Calculations on P(Si) in α-quartz silica in #154 (in the q = +1 charge state) with r²SCAN yield a q_Bader(O) averaged over 4 atoms 1.5 Å from the defect center of -1.57 e, a q_Bader(Si) averaged over 4 atoms 3.1 Å from the defect center of 3.23 e, a q_Bader(O) averaged over 4 atoms 3.5 Å from the defect center of -1.61 e, a q_Bader(O) averaged over 2 atoms 3.6 Å from the defect center of -1.62 e and a Q_O (Bader, single atom at r = 3.8 Å from the defect centre) of -1.61 e.
With r²SCAN, we obtain for the (N(O) + H(i)) complex in α-aluminum oxide in #167 (in the q = 0 charge state) a q_Bader(O) averaged over 2 atoms 2.6 Å from the defect center of -1.67 e, a q_Bader(O) averaged over 2 atoms 2.9 Å from the defect center of -1.68 e, a q_Bader(Al) averaged over 2 atoms 2.9 Å from the defect center of 2.51 e and a Q_O (Bader, single atom at r = 3.8 Å from the defect centre) of -1.67 e.
Calculations on the (Cl(Se) + O(Se)) complex in 2H-tungsten diselenide (2H polytype, at the measured lattice, charge +1, atom: O with 3 W at 2.06 to 2.07 Å, part of the defect) with r²SCAN yield a ground-state Bader charge of O of -1.12 e.
With r²SCAN, we obtain for the (F(O) + H(i)) complex in bixbyite scandia (charge 0, atom: O with 4 Sc at 2.03 to 2.18 Å, 4.2 Å from the defect) a ground-state Bader charge of O of -1.37 e and an O Bader charge variation ΔQ with respect to the perfect lattice of 0.01 e.
Calculations on Sb(Zn) in wurtzite zinc oxide (in the q = +3 charge state) with r²SCAN yield a q_Bader(O) averaged over 3 atoms 1.9 Å from the defect center of -1.25 e, a Q_O (Bader, single atom at r = 2.0 Å from the defect centre) of -1.25 e, a Q_O (Bader, single atom at r = 2.1 Å from the defect centre) of -1.28 e, a q_Bader(Zn) averaged over 3 atoms 3.1 Å from the defect center of 1.28 e, a q_Bader(Zn) averaged over 6 atoms 3.4 Å from the defect center of 1.28 e and a Q_Zn (Bader, single atom at r = 3.5 Å from the defect centre) of 1.29 e.
With r²SCAN, we obtain for the (C(O) + Si(Hf)) complex in HfZrO4 (HZO) in #7 (polar orthorhombic phase, alternating Hf/Zr (001) layers, charge state -2, O site coordinated by 2 Hf (2.13–2.25 Å) and 2 Zr (2.13–2.26 Å)) a Q_O (Bader, single atom at r = 3.6 Å from the defect centre) of -1.32 e, a Q_O (Bader, single atom at r = 3.9 Å from the defect centre) of -1.33 e, a Q_Hf (Bader, single atom at r = 4.0 Å from the defect centre) of 2.65 e and a Q_Zr (Bader, single atom at r = 4.1 Å from the defect centre) of 2.66 e.
With r2SCAN on r2SCAN+rVV10 geometries, we obtain for a surface O atom (bonded to Hf, and to Mo of the adsorbate; 0.7 Å above the adsorbate-free surface's top heavy atom) beside the adsorbed product of the step O-MoF5* + H2O → O-MoF4(OH)* + HF (earlier: MoF6 binds at O-H and loses F as HF) on (-111)-oriented monoclinic HfO2 after surface hydroxylation (2.3 × 10¹⁴ terminal and 2.3 × 10¹⁴ bridging OH groups/cm²) (adsorbed at an areal density of 0.76/nm²) (remark: the product may have lower forms) a Bader charge on O in the ground state of -0.86 e.
Calculations on the (V(O) + V(O)) complex in monoclinic zirconium dioxide in #14 (charge 0, on the O site with 4 Zr at 2.15 to 2.27 Å, atom: O with 4 Zr at 2.13 to 2.34 Å, 2.5 Å from the defect) with r²SCAN (remark: the vacancy's electrons may be shared out unevenly) yield a ground-state Bader charge of O of -1.38 e and an O Bader charge variation ΔQ with respect to the perfect lattice of -0.02 e.
With r2SCAN on r2SCAN+rVV10 geometries, we obtain for a surface O atom (bonded to H and Si; level with the surface's top heavy atom; one of 9 alike) of OH/Si(111) (1 ML, atop) (remark: an idealized termination) a Bader charge on O in the ground state of -1.43 e and a Bader atomic charge q(O) in the core-hole final state, hole charge counted of -0.90 e.
With r²SCAN, we obtain for the (Ga(Sn) + Nb(Sn)) complex in rutile tin dioxide in #136 (charge 0, atom: O with 1 Nb at 1.92 Å, 1 Sn at 2.09 Å and 1 Ga at 2.17 Å, 1.9 Å from the defect) a ground-state Bader charge of O of -1.22 e and an O Bader charge variation ΔQ with respect to the perfect lattice of 0.07 e.
Calculations on P on Ga's site in β-Ga2O3 in C2/m (charge +2, on the Ga site with 4 O at 1.84 to 1.87 Å) with r²SCAN yield a Q_O (Bader, single atom at r = 1.5 Å from the defect centre) of -1.50 e, a q_Bader(O) averaged over 3 atoms 1.6 Å from the defect center of -1.48 e, a q_Bader(Ga) averaged over 2 atoms 3.0 Å from the defect center of 1.93 e, a q_Bader(O) averaged over 3 atoms 3.3 Å from the defect center of -1.29 e, a q_Bader(Ga) averaged over 2 atoms 3.3 Å from the defect center of 2.01 e and a q_Bader(Ga) averaged over 3 atoms 3.4 Å from the defect center of 1.99 e.
Calculations on the (Zn(Ga) + V(O)) complex in InGaZnO4 (IGZO) in #10 (net charge +1, row-wise ordering of Ga and Zn, O lattice site surrounded by 2 Ga (d = 1.88–2.15 Å) and 2 Zn (d = 1.97 Å)) with r²SCAN yield a Q_O (Bader, single atom at r = 3.1 Å from the defect centre) of -1.29 e, a Q_O (Bader, single atom at r = 3.2 Å from the defect centre) of -1.29 e, a Q_Zn (Bader, single atom at r = 3.3 Å from the defect centre) of 1.34 e, a Q_Zn (Bader, single atom at r = 3.4 Å from the defect centre) of 1.34 e, a q_Bader(O) averaged over 2 atoms 3.4 Å from the defect center of -1.27 e and a q_Bader(Zn) averaged over 2 atoms 4.1 Å from the defect center of 1.32 e.
Calculations on an O atom (bonded to C, and to 2 W of the surface) of intact adsorbed acetic acid on pristine W(110) (adsorbed at an areal density of 0.88/nm²) with r2SCAN on r2SCAN+rVV10 geometries (remark: at best metastable, as a reacted form is lower) yield a Bader charge on O in the ground state of -1.16 e, a Bader atomic charge q(O) in the core-hole final state, hole charge counted of -0.76 e and a screening electrons gained by the adsorbate with the core hole (Bader count, which overstates charge transfer) of 0.58.
With r²SCAN, we obtain for B(Mg) in MgO (magnesium oxide) in #225 (charge +1, atom: O with 1 B at 1.41 Å and 4 Mg at 2.17 to 2.25 Å, 1.4 Å from the defect) a ground-state Bader charge of O of -1.67 e and an O Bader charge variation ΔQ with respect to the perfect lattice of 0.00 e.
With r²SCAN, we obtain for O migration by the interstitial mechanism in TaN in P-62m (on the way O takes a site of N and pushes that atom out, at the highest saddle for diffusion in three dimensions, O next to 4 Ta and 2 N, host N displaced off the lattice sites) a net Bader charge of oxygen of -1.27 e and an oxygen atomic volume V from Bader partitioning of 8.9 Å3.